1. gaseous OsOCl⁻, singlet, anion of: chlorooxoosmium: ωB97X-D3(BJ) internuclear separation R(Os–O) 1.682 Å, internuclear separation R(Os–Cl) 2.298 Å, Cl–Os–O angle 180 deg